DFT results

Crystal, Space group, Method, Remark, Mixing enthalpy with respect to C2/c Cu3PtZn and C2/c Ru3PtZn [meV/atom]
CuRu5Pt2Zn2, C2, DFT-HSE06, doubtful: the cell and its end members may not have kept one structure, 111.8